Computed values

TaCoCuAl in #216 was studied in HISS+SOC, where its calculated band gap equals 0.38 eV.

Within DFT-LDA, a Ga_Si center (next to 3 Fe, 1 Si and 5 Ti) in FeTi₂Si₂ in #12 (1 of 12 replaced) (remark: doubtful: the average over energy may be far from the value at the Fermi level itself, and can even change the other way) is found to have a DOS within ~0.4 eV of E_F of 0.703 states/eV per atom.

Sr6Ga9Al14Zn in C222 was studied in DFT (PBEsol), where its DOS within ~0.4 eV of E_F equals 0.263 states/eV per atom.

the ScFeSi(100) surface in #129 (d_slab = 5.8 Å) was studied in rMS-RPBEl (remark: doubtful: it includes the strain energy of another functional's geometry), where its specific surface energy equals 2.13 J/m².